Calculated properties

r2SCAN+rVV10 predicts that Cs2TeF6 (Fm-3m) has a volume per atom of 21.2 Å³ per atom.